DFT results

Calculations on Nb_Sn (next to 2 S and 4 Te) in TiSn3S4Te4 (C2) (1 in 6) with HISS yield a N(E) within ~0.4 eV of EF of 0.222 states/eV per atom.